Calculated properties

According to r2SCAN+U, Li3NiMn3O8 (P-1) (remark: the magnetic order is undecided) has a net spin moment of 0.53 μB per atom.
According to r2SCAN+rVV10, wurtzite-stannite Cu$_{2}$MgSiS$_{4}$ has a net spin moment of 0.00 μB per atom.
At the DFT-r2SCAN level, MoMn3Ni12 (P4/mmm) (remark: the magnetic order is undecided) shows a net spin moment of 0.00 μB per atom.
At the DFT-r2SCAN level, YNiGa (Pnma) shows a net spin moment of 0.00 μB per atom.
According to DFT-r2SCAN, tetragonal Hf$_{5}$Sb$_{9}$ (hafnium antimonide) (P4/n) has a net spin moment of 0.00 μB per atom.
According to DFT-r2SCAN, MgTi2N3 (Pnma) has a net spin moment of 0.00 μB per atom.
At the DFT-r2SCAN level, orthorhombic zirconium pyrophosphate (ZrP$_{2}$O$_{7}$) (Pnnm) shows a net spin moment of 0.00 μB per atom.
According to DFT-r2SCAN, rhombohedral FePt$_{7}$N$_{16}$ (iron platinum nitride) (R-3) has a net spin moment of 0.00 μB per atom.
According to DFT-r2SCAN, hexagonal Zr$_{4}$Al$_{3}$C$_{6}$ (zirconium aluminum carbide) (P6$_{3}$/mmc) has a net spin moment of 0.00 μB per atom.
According to DFT-r2SCAN, η-carbide Mo$_{3}$Co$_{3}$C has a net spin moment of 0.83 μB per atom.
At the HSEsol level, triclinic NaTl$_{7}$Sn$_{8}$P$_{8}$S$_{32}$ (P1) shows a net spin moment of 0.00 μB per atom.
At the r2SCAN+rVV10 level, hardystonite (Ca$_{2}$ZnSi$_{2}$O$_{7}$) shows a net spin moment of 0.00 μB per atom.
At the DFT-r2SCAN level, hexagonal LaRh$_{3}$B$_{2}$ (lanthanum rhodium boride) (P6/mmm) shows a net spin moment of 0.00 μB per atom.
According to DFT-r2SCAN, kesterite copper zinc germanium sulfide has a net spin moment of 0.00 μB per atom.
According to r2SCANh, triclinic Ag$_{8}$Hf$_{3}$Sn(PO$_{4}$)$_{8}$ (P-1) has a net spin moment of 0.00 μB per atom.
According to HSEsol, monoclinic La$_{16}$Mo$_{7}$TeO$_{48}$ (Cm) has a net spin moment of 0.00 μB per atom.
According to DFT-r2SCAN, rhombohedral Zr-Ti-Ni compound ZrTi$_{2}$Ni$_{9}$ (R-3m) has a net spin moment of 0.00 μB per atom.
According to HSEsol, tetragonal BiGa$_{15}$Te$_{8}$Se$_{32}$ (I-4) has a net spin moment of 0.00 μB per atom.
According to DFT-r2SCAN, tetragonal manganese gallium selenide (MnGa$_{2}$Se$_{4}$) (I-4) has a net spin moment of 0.00 μB per atom.
At the DFT-HSE06 level, orthorhombic Mg$_{2}$AlSbN$_{4}$ (Pmn2$_{1}$) shows a net spin moment of 0.00 μB per atom.
According to DFT-r2SCAN, Gd3SnO (Pm-3m) has a net spin moment of 0.00 μB per atom.
According to r2SCAN+rVV10, hexagonal LaNiSb (lanthanum nickel antimonide) (P6$_{3}$/mmc) has a net spin moment of 0.00 μB per atom.
At the r2SCANh level, tetragonal Sr$_{3}$HfO$_{5}$ (strontium hafnium oxide) (I4/mcm) shows a net spin moment of 0.00 μB per atom.
At the r2SCAN+rVV10 level, orthorhombic RbZnScTe$_{3}$ (rubidium zinc scandium telluride) (Cmcm) shows a net spin moment of 0.00 μB per atom.
At the DFT-r2SCAN level, cubic SrWO$_{3}$ (strontium tungsten oxide) (Pm-3m) shows a net spin moment of 0.00 μB per atom.
At the DFT-HSE06 level, monoclinic magnesium dimolybdate (MgMo$_{2}$O$_{7}$) (P2$_{1}$/c) shows a net spin moment of 0.00 μB per atom.
At the DFT-r2SCAN level, C6H9AsO6 (R3c) shows a net spin moment of 0.00 μB per atom.
According to r2SCAN+rVV10, tetragonal Ca-Al-Bi compound CaAlBi (P4/nmm) has a net spin moment of 0.00 μB per atom.
At the DFT-r2SCAN level, monoclinic sodium ditellurite (Na$_{2}$Te$_{2}$O$_{5}$) (C2/c) shows a net spin moment of 0.00 μB per atom.
At the r2SCAN+rVV10 level, orthorhombic La$_{5}$Au$_{2}$As (lanthanum gold arsenide) (Pbam) shows a net spin moment of 0.00 μB per atom.
At the DFT-r2SCAN level, TlGeS2 (Pnma) shows a net spin moment of 0.00 μB per atom.
According to DFT-r2SCAN, orthorhombic Pr$_{3}$Pd$_{6}$Sb$_{5}$ (praseodymium palladium antimonide) (Pmmn) (remark: 4f moments left out) has a net spin moment of 0.00 μB per atom.